Simulation summary

HfNbMn2 (space group P4/mmm) was studied in LDA, where its density of electronic states g(E) within roughly 0.4 eV on either side of the Fermi level equals 0.893 states/eV per atom and its largest single-site spin moment (m_max) equals 0.003 μ_B.
Al2NiNb (space group P4/mmm) was studied in SCAN+rVV10, where its density of electronic states g(E) within roughly 0.4 eV on either side of the Fermi level equals 0.394 states/eV per atom.
Within GGA-PBEsol, Hg on the Al site (8-fold site) in Al3PdRh2 (space group P4/mmm) (x_Hg = 8.33%) is found to have a density of electronic states g(E) within roughly 0.4 eV on either side of the Fermi level of 0.370 states/eV per atom.
NiNb2Si2 (space group Immm) was studied in r²SCAN, where its density of electronic states g(E) within roughly 0.4 eV on either side of the Fermi level equals 0.318 states/eV per atom.
Within OFR2, W substituting for Ti (site 2 of 2) in ZrTi4N2 (space group R-3m) (1 in 16) is found to have a density of electronic states g(E) within roughly 0.4 eV on either side of the Fermi level of 0.881 states/eV per atom.
A neutral missing Rh atom (14-fold site) in Al2CuRh3 (space group P4/mmm) (24-atom supercell) was studied in HSE, where its density of electronic states g(E) within roughly 0.4 eV on either side of the Fermi level equals 0.295 states/eV per atom.
Within r²SCAN, vanadium on the Ta site (site 1 of 4) in Mo3Ta5 (space group I4mm) (1 in every 20 substituted) is found to have a density of electronic states g(E) within roughly 0.4 eV on either side of the Fermi level of 0.870 states/eV per atom.
Within r²SCAN, a neutral Co vacancy (next to 4 Co, 1 Ir and 7 Ni) in IrCo6Ni5 (space group Cmmm) (36-atom cell) is found to have a density of electronic states g(E) within roughly 0.4 eV on either side of the Fermi level of 0.881 states/eV per atom, a spin polarization near the Fermi level of -63.92 %, a total magnetic moment per cell of 45.98 μ_B and a largest single-site spin moment (m_max) of 2.075 μ_B.
Within GGA-PBEsol, Ni substituting for Au in Ti2VAu (space group P4/mmm) (1 in 8) is found to have a density of electronic states g(E) within roughly 0.4 eV on either side of the Fermi level of 1.156 states/eV per atom.
F on the S site in 1T-vanadium(IV) sulfide (x_F = 25%) was studied in r²SCAN+D3(BJ), where its density of electronic states g(E) within roughly 0.4 eV on either side of the Fermi level equals 0.536 states/eV per atom, its spin polarization near the Fermi level equals 86.20 %, its total magnetic moment per cell equals 2.998 μ_B and its largest single-site spin moment (m_max) equals 1.870 μ_B.
Within HSE, Ir on the Co site in AlNiCoFe (space group F-43m) (1 in every 8 substituted) is found to have a density of electronic states g(E) within roughly 0.4 eV on either side of the Fermi level of 0.245 states/eV per atom, a spin polarization near the Fermi level of -24.58 %, a total magnetic moment per cell of 45.13 μ_B and a largest single-site spin moment (m_max) of 3.453 μ_B.
Within r²SCAN, a neutral missing Mg atom in AgPdZrMg (space group F-43m) (32-atom supercell) is found to have a density of electronic states g(E) within roughly 0.4 eV on either side of the Fermi level of 0.665 states/eV per atom.
Within r²SCAN, a neutral Co-on-Sc antisite in ScZrCoGe2 (space group C2/m) (30-atom cell) is found to have a density of electronic states g(E) within roughly 0.4 eV on either side of the Fermi level of 0.568 states/eV per atom, a spin polarization near the Fermi level of -3.67 %, a total magnetic moment per cell of 6.152 μ_B and a largest single-site spin moment (m_max) of 1.900 μ_B.
Within GGA-PBEsol, Re on the Al site in AlV3 (space group Pm-3n) (x_Re = 12.5%) is found to have a density of electronic states g(E) within roughly 0.4 eV on either side of the Fermi level of 1.325 states/eV per atom.
A neutral H interstitial in UAsS (space group P4/nmm) (24-atom cell) was studied in HSE, where its density of electronic states g(E) within roughly 0.4 eV on either side of the Fermi level equals 0.324 states/eV per atom, its spin polarization near the Fermi level equals 49.86 %, its total magnetic moment per cell equals 20 μ_B and its largest single-site spin moment (m_max) equals 2.096 μ_B.
Within LDA, Cr2NbSe6 (space group C2/m) is found to have a density of electronic states g(E) within roughly 0.4 eV on either side of the Fermi level of 0.507 states/eV per atom, a spin polarization near the Fermi level of 42.45 % and a largest single-site spin moment (m_max) of 2.750 μ_B.